- MgAl3SnN5 (space group P21), (100) surface: r2SCAN surface formation energy 2.0 J/m^2